Computed values

In3Sn (space group I4/mmm); DFT (r2SCAN) (remark: doubtful: the cell and its end members may not have kept one structure); enthalpy of mixing ΔH_mix with respect to pure I4/mmm indium and I4/mmm tin 3.945 meV atom⁻¹